{"formula": "CuAu-ordered Ga2PAs", "case": "(001) biaxial strain, ε = -1.6%", "xc": "PBE", "average volume per atom [Å^3/atom]": 22}
{"formula": "ScGaN2", "sg": "R-3m", "case": "+1% biaxial (0001) strain at constant perpendicular cell length", "xc": "PET-MAD-S 1.6 (machine-learned potential)", "E_strained − E_unstrained [meV atom⁻¹]": 3.726, "average in-plane stress (tensile positive) [GPa]": 5.650}
{"formula": "CoRhAl2", "sg": "P4/mmm", "xc": "PET-OMat-S (machine-learned potential)", "remark": "without LO-TO splitting", "maximum zone-center phonon frequency (no LO-TO splitting) [cm⁻¹]": 403}
{"formula": "ZrC", "sg": "F-43m", "case": "on the lattice of SnC", "xc": "PBEsol", "bulk modulus [GPa]": 157, "observed": "unstrained ZrC (NaCl type (B1), Fm-3m): bulk modulus = 214.2 GPa (298 K, sample density 6.118 g/cm3)"}